Simulation summary

rhombohedral ScF3 in R-3c, in the InF3 lattice
functional: optB88-vdW
remark: doubtful: it relaxed to a cell whose proportions differ from the given one's by over 8%
calculated smallest direct gap: 6.406 eV

ordered Sn0.5Ge0.5O2 in Cmmm, in the TiGeO4 lattice
functional: GGA-PBEsol
calculated smallest direct gap: 1.998 eV

ZrSnS3Se in P3m1
functional: PBE0
calculated smallest direct gap: 2.695 eV

Nb2O5 in I4/mmm, at 2 GPa
functional: HSE06@PBE
calculated smallest direct gap: 2.947 eV
expt.: Nb2O5 (orthorhombic, Pbam) at ambient pressure: band gap = 3.5 eV

YAgO2 in P6_3/mmc
functional: HSE06@PBE
calculated smallest direct gap: 4.296 eV

SnSiC2 in P3m1
functional: PBEsol0
calculated smallest direct gap: 4.774 eV

ordered In0.5Al0.5N in P3m1, (0001) biaxial strain, ε = -1%
functional: GLLB-SC
calculated smallest direct gap: 1.836 eV
expt.: In0.5Al0.5N (alloy, wurtzite, P63mc): optical gap = 2.56 eV (film, sputtered on sapphire, degenerate n-type 10^20-10^21 cm-3, Burstein-Moss shifted)

ordered Sn0.5Si0.5O2 in Pmmm, P = 10 GPa
functional: GLLB-SC
calculated smallest direct gap: 4.697 eV

CuAu-ordered Ga0.5Al0.5As, uniaxial strain ε = +1% along [001]
functional: PW91
calculated smallest direct gap: 1.141 eV

ordered Ge0.125Si0.875 in Pm, uniaxial strain ε = +1.2% along [001]
functional: GFN1-xTB (tight binding)
calculated smallest direct gap: 0.435 eV

CaPbTi2O6 in P4mm, uniaxial strain ε = +2.4% along [110]
functional: GGA-PBEsol
calculated smallest direct gap: 2.533 eV

Li2HfWO6 in R3, uniaxial strain ε = -3% along [0001]
functional: HSE06@PBE
calculated smallest direct gap: 5.037 eV